DFT results

monoclinic Y$_4$GeBi$_2$Se (space group P2/m, #10)
functional: r2SCAN+rVV10
reflectivity at 450 nm: 35 %
reflectivity at 550 nm: 35 %
reflectivity at 633 nm: 38 %
reflectivity at 650 nm: 39 %

hexagonal SrIr$_3$Zn$_2$ (space group P6/mmm, #191)
functional: r²SCAN
zz component of the Sr electric-field-gradient tensor in its principal axis system: -0.78 ×10²¹ V/m²
Sr quadrupolar asymmetry parameter η$_Q$: 0.00
size of the Sr NMR quadrupolar coupling C$_Q$: 5.72 MHz
highest Sr NQR frequency: 0.953 MHz
zz component of the Zn electric-field-gradient tensor in its principal axis system: -9.61 ×10²¹ V/m²
Zn quadrupolar asymmetry parameter η$_Q$: 0.00

tetragonal La$_8$Sn$_5$Sb (space group I-4, #82)
functional: r²SCAN
mean Bader effective charge Q$_B$ of La: 1.36 e
mean Bader effective charge Q$_B$ of Sn: -1.84 e
mean Bader effective charge Q$_B$ of Sb: -1.73 e

rhombohedral Pd$_4$PtSn$_{10}$ (space group R-3m, #166)
functional: r²SCAN
elastic constant C$_{11}$: 130 GPa
elastic constant C$_{12}$: 75.9 GPa
elastic constant C$_{13}$: 76.9 GPa
elastic constant C$_{33}$: 127 GPa
elastic constant C$_{44}$: 26.6 GPa
elastic constant C$_{14}$: 0.8 GPa